Calculated properties

Crystal	Case	Functional	Remark	Result
amorphous indium gallium zinc oxide with an atomic ratio of In:Ga:Zn = 3:2:1	Zn atom (bonded to 4 O at 1.95 to 1.97 Å), quenched sample no. 3, free of defects	r2SCAN with semicore states	such values missed their lab check; a learned potential made the glass; the sign means little, as η is near 1	quadrupole coupling C_Q of ⁶⁷Zn 10.8 MHz
amorphous indium-zinc oxide (5:1 In:Zn)	Zn atom (bonded to 4 O; 2.80 Å from the defect) at interstitial H (charge +1; as a hydroxyl; nearest metals Zn at 2.4 Å, In at 2.6 Å, In at 2.7 Å, In at 2.8 Å and Zn at 2.8 Å)	r2SCAN meta-GGA	such values missed their lab check; a learned potential made the glass	quadrupole coupling C_Q of ⁶⁷Zn -21.6 MHz; field-gradient asymmetry η 0.65
amorphous In-Ga-Zn oxide (In:Ga:Zn = 1:1:4)	Zn atom (bonded to 4 O; 3.81 Å from the defect) at an O vacancy holding two H (charge +2; as one H on metal and a hydroxyl; the missing O was bonded to 1 In, 1 Ga and 2 Zn; nearest metals Ga at 1.9 Å, Zn at 2.0 Å, In at 2.6 Å, Ga at 3.3 Å and Zn at 3.5 Å)	r2SCAN meta-GGA	such values missed their lab check; a learned potential made the glass; the structure isn't a minimum in HSE06	quadrupole coupling C_Q of ⁶⁷Zn -24.7 MHz; field-gradient asymmetry η 0.61
amorphous In-Zn oxide (In:Zn = 1:2)	Zn atom (bonded to 3 O; to 4 O without the defect; 3.38 Å from the defect) at an O vacancy holding one H (charge -1; as H on metal; the missing O was bonded to 4 Zn; nearest metals Zn at 1.7 Å, Zn at 1.8 Å, Zn at 2.3 Å, Zn at 3.2 Å and Zn at 3.4 Å)	r2SCAN meta-GGA	such values missed their lab check; a learned potential made the glass; it may ionize in a larger cell; metals trap two of the electrons, and in HSE06 such forms are almost never as stable as charge +1; includes a lasting rearrangement of the glass	quadrupole coupling C_Q of ⁶⁷Zn 45.1 MHz; field-gradient asymmetry η 0.52
amorphous gallium-zinc oxide (1:2 Ga:Zn)	Zn atom (bonded to 4 O; 3.99 Å from the defect) at an O vacancy (charge 0; the missing O was bonded to 2 Ga and 1 Zn; nearest metals Zn at 1.5 Å, Ga at 1.9 Å, Ga at 2.4 Å, Zn at 3.2 Å and Zn at 3.4 Å)	LAK on r2SCAN geometries	such values missed their lab check; a learned potential made the glass	quadrupole coupling C_Q of ⁶⁷Zn 27.0 MHz
amorphous indium-zinc oxide (1:5 In:Zn)	Zn atom (bonded to 4 O; 3.68 Å from the defect) at an O vacancy holding one H (charge -1; as H on metal; the missing O was bonded to 4 Zn; nearest metals Zn at 1.9 Å, Zn at 1.9 Å, Zn at 2.0 Å, Zn at 2.5 Å and In at 3.0 Å)	HSE06 on r2SCAN geometries	such values missed their lab check; a learned potential made the glass; it may ionize in a larger cell; metals trap two of the electrons, and in HSE06 such forms are almost never as stable as charge +1; the sign means little, as η is near 1	quadrupole coupling C_Q of ⁶⁷Zn -17.1 MHz
amorphous indium gallium zinc oxide with an atomic ratio of In:Ga:Zn = 1:3:6	Zn atom (bonded to 4 O; 2.65 Å from the defect) at interstitial H (charge +1; as a hydroxyl; nearest metals Zn at 2.3 Å, Zn at 2.4 Å, Zn at 2.5 Å, Zn at 2.6 Å and In at 2.8 Å)	LAK on r2SCAN geometries	such values missed their lab check; a learned potential made the glass; includes a lasting rearrangement of the glass	quadrupole coupling C_Q of ⁶⁷Zn 18.8 MHz
amorphous gallium-zinc oxide (2:1 Ga:Zn)	Zn atom (bonded to 4 O; 2.58 Å from the defect) at interstitial H (charge -1; as a hydroxyl; nearest metals Ga at 2.5 Å, Zn at 2.6 Å, Ga at 2.7 Å, Zn at 2.7 Å and Zn at 2.9 Å)	LAK on r2SCAN geometries	such values missed their lab check; a learned potential made the glass; metals trap two of the electrons; includes a lasting rearrangement of the glass	quadrupole coupling C_Q of ⁶⁷Zn -10.5 MHz
amorphous indium gallium zinc oxide with an atomic ratio of In:Ga:Zn = 2:1:3	Zn atom (bonded to 4 O; 3.12 Å from the defect) at interstitial H (charge +1; as a hydroxyl; nearest metals In at 2.7 Å, In at 2.8 Å, Zn at 2.8 Å, Zn at 2.8 Å and Ga at 3.1 Å)	LAK on r2SCAN geometries	such values missed their lab check; a learned potential made the glass; includes a lasting rearrangement of the glass; the sign means little, as η is near 1	quadrupole coupling C_Q of ⁶⁷Zn -22.2 MHz
amorphous gallium-zinc oxide (1:5 Ga:Zn)	Zn atom (bonded to 4 O; 3.76 Å from the defect) at an O vacancy (charge +2; the missing O was bonded to 1 Ga and 2 Zn; nearest metals Ga at 1.8 Å, Zn at 2.1 Å, Zn at 2.5 Å, Zn at 3.2 Å and Zn at 3.6 Å)	HSE06 on r2SCAN geometries	such values missed their lab check; a learned potential made the glass	quadrupole coupling C_Q of ⁶⁷Zn 28.8 MHz
amorphous indium-zinc oxide (1:3 In:Zn)	Zn atom (neighbours O at 1.98, 2.00 and 2.03 Å; H at 1.59 Å; nearest metal Zn at 2.92 Å; 1.59 Å from the defect) at an O vacancy holding one H (charge -1; as H on metal; the missing O was bonded to 1 In and 3 Zn; nearest metals In at 1.7 Å, Zn at 1.9 Å, Zn at 2.0 Å, Zn at 2.2 Å and Zn at 3.1 Å)	LAK on r2SCAN geometries	such values missed their lab check; a learned potential made the glass; it may ionize in a larger cell; metals trap two of the electrons, and in HSE06 such forms are almost never as stable as charge +1; the sign means little, as η is near 1	quadrupole coupling C_Q of ⁶⁷Zn 16.9 MHz; field-gradient asymmetry η 0.94
amorphous indium gallium zinc oxide with an atomic ratio of In:Ga:Zn = 1:3:2	Zn atom (bonded to 4 O; 3.95 Å from the defect) at an O vacancy (charge 0; the missing O was bonded to 1 In, 2 Ga and 1 Zn; nearest metals In at 1.6 Å, Ga at 2.0 Å, Zn at 2.1 Å, Ga at 2.2 Å and Zn at 3.6 Å)	r2SCAN meta-GGA	such values missed their lab check; a learned potential made the glass	quadrupole coupling C_Q of ⁶⁷Zn 40.6 MHz; field-gradient asymmetry η 0.21
amorphous indium gallium zinc oxide with an atomic ratio of In:Ga:Zn = 1:4:1	Zn atom (bonded to 5 O at 1.99 to 2.17 Å), quenched sample no. 7, free of defects	LAK on r2SCAN geometries	such values missed their lab check; a learned potential made the glass; the sign means little, as η is near 1	quadrupole coupling C_Q of ⁶⁷Zn -9.1 MHz
amorphous indium gallium zinc oxide with an atomic ratio of In:Ga:Zn = 4:1:1	Zn atom (bonded to 4 O at 1.94 to 2.11 Å), quenched sample no. 6, free of defects	LAK on r2SCAN geometries	such values missed their lab check; a learned potential made the glass; the sign means little, as η is near 1	quadrupole coupling C_Q of ⁶⁷Zn -18.1 MHz
amorphous indium gallium zinc oxide with an atomic ratio of In:Ga:Zn = 1:1:2	Zn atom (bonded to 5 O; to 4 O without the defect; 3.82 Å from the defect) at an O vacancy (charge +2; the missing O was bonded to 1 In and 2 Zn; nearest metals Zn at 2.0 Å, Zn at 2.4 Å, In at 2.7 Å, Ga at 3.1 Å and Ga at 3.5 Å)	HSE06 on r2SCAN geometries	such values missed their lab check; a learned potential made the glass	quadrupole coupling C_Q of ⁶⁷Zn 24.4 MHz
a-InGaZnO4 (cooling rate 270 K/ps)	Zn atom (bonded to 3 O and 1 H; to 4 O without the defect; 1.73 Å from the defect) at an O vacancy holding one H (charge -1; as H on metal; the missing O was bonded to 1 In, 1 Ga and 2 Zn; nearest metals Ga at 1.7 Å, Zn at 1.9 Å, In at 2.1 Å, Zn at 2.2 Å and Zn at 3.4 Å)	HSE06 on r2SCAN geometries	such values missed their lab check; a learned potential made the glass; metals trap two of the electrons, and in HSE06 such forms are almost never as stable as charge +1	quadrupole coupling C_Q of ⁶⁷Zn 32.0 MHz
amorphous indium gallium zinc oxide with an atomic ratio of In:Ga:Zn = 1:2:1	Zn atom (bonded to 6 O at 1.99 to 2.36 Å), quenched sample no. 7, free of defects	LAK on r2SCAN geometries	such values missed their lab check; a learned potential made the glass	quadrupole coupling C_Q of ⁶⁷Zn -21.9 MHz
amorphous gallium-zinc oxide (5:1 Ga:Zn)	Zn atom (bonded to 4 O at 1.89 to 2.01 Å) (the lower in coupling of 2 such), quenched sample no. 5, free of defects	LAK on r2SCAN geometries	such values missed their lab check; a learned potential made the glass	quadrupole coupling C_Q of ⁶⁷Zn -24.8 MHz
amorphous indium gallium zinc oxide with an atomic ratio of In:Ga:Zn = 5:1:6	Zn atom (bonded to 4 O; 3.74 Å from the defect) (the lower in coupling of 2 such) at interstitial H (charge -1; as a hydroxyl; nearest metals Zn at 2.5 Å, Zn at 2.6 Å, Ga at 2.7 Å, In at 2.7 Å and In at 2.8 Å)	r2SCAN meta-GGA	such values missed their lab check; a learned potential made the glass; it may ionize in a larger cell; metals trap two of the electrons, and in HSE06 such forms are almost never as stable as charge +1; includes a lasting rearrangement of the glass; the sign means little, as η is near 1	quadrupole coupling C_Q of ⁶⁷Zn 24.6 MHz; field-gradient asymmetry η 0.92
amorphous indium-zinc oxide (1:1 In:Zn)	Zn atom (bonded to 5 O; to 4 O without the defect; 2.43 Å from the defect) at interstitial H (charge -1; as a hydroxyl; nearest metals Zn at 2.4 Å, Zn at 2.5 Å, Zn at 2.8 Å, Zn at 2.8 Å and Zn at 2.8 Å)	HSE06 on r2SCAN geometries	such values missed their lab check; a learned potential made the glass; it may ionize in a larger cell; metals trap two of the electrons, and in HSE06 such forms are almost never as stable as charge +1	quadrupole coupling C_Q of ⁶⁷Zn -5.8 MHz
amorphous Ga-Zn oxide (Ga:Zn = 1:1)	Zn atom (bonded to 4 O at 1.96 to 1.99 Å), defect-free, quenched sample 4	r2SCAN with semicore states	such values missed their lab check; a learned potential made the glass	quadrupole coupling C_Q of ⁶⁷Zn -8.0 MHz
amorphous indium gallium zinc oxide with an atomic ratio of In:Ga:Zn = 2:3:1	Zn atom (bonded to 5 O; 3.81 Å from the defect) at interstitial H (charge -1; as H on metal; nearest metals Zn at 1.6 Å, Zn at 1.8 Å, In at 2.6 Å, Ga at 3.1 Å and Ga at 3.4 Å)	HSE06 on r2SCAN geometries	such values missed their lab check; a learned potential made the glass; usually not the lowest form at this charge; includes a lasting rearrangement of the glass	quadrupole coupling C_Q of ⁶⁷Zn -16.6 MHz
amorphous indium gallium zinc oxide with an atomic ratio of In:Ga:Zn = 3:1:1	Zn atom (bonded to 4 O; 3.15 Å from the defect) at an O vacancy (charge +2; the missing O was bonded to 2 In, 1 Ga and 1 Zn; nearest metals Zn at 2.3 Å, In at 2.5 Å, In at 2.7 Å, Ga at 2.9 Å and In at 3.1 Å)	r2SCAN meta-GGA	such values missed their lab check; a learned potential made the glass	quadrupole coupling C_Q of ⁶⁷Zn 16.3 MHz; field-gradient asymmetry η 0.78
amorphous indium gallium zinc oxide with an atomic ratio of In:Ga:Zn = 10:1:1	Zn atom (bonded to 4 O; 3.83 Å from the defect) at interstitial H (charge -1; as H on metal; nearest metals In at 1.9 Å, In at 2.0 Å, Zn at 2.5 Å, In at 3.0 Å and In at 3.6 Å)	LAK on r2SCAN geometries	such values missed their lab check; a learned potential made the glass; usually not the lowest form at this charge	quadrupole coupling C_Q of ⁶⁷Zn 20.1 MHz
amorphous In-Zn oxide (In:Zn = 2:1)	Zn atom (bonded to 4 O at 1.92 to 2.04 Å), defect-free, quenched sample 7	r2SCAN with semicore states	such values missed their lab check; a learned potential made the glass	quadrupole coupling C_Q of ⁶⁷Zn 18.1 MHz